DFT results

Formula	Symmetry	System	Theory	Result
high-temperature barium metasilicate	-	(001) surface plane, 6.2-Å-thick slab	DFT-r2SCAN	valence band maximum below the vacuum level 5.17 eV
ZrNi4Cu	F-43m, cubic	neutral Ni-on-Cu antisite (Ni_Cu), vs. pure elements, 24 atoms/cell	DFT-PBEsol	formation energy 0.18 eV
Mg2NiAg	P4/mmm, tetragonal	(110) surface plane, 15.2-Å-thick slab	mBEEF	vacuum work function 4.08 eV
HgZn2S2Se	P3m1, trigonal	Mg incorporated on the Hg sublattice (Mg_Hg), on 1 of 4 sublattice sites	DFT-r2SCAN	substitution energy E_sub -2.96 eV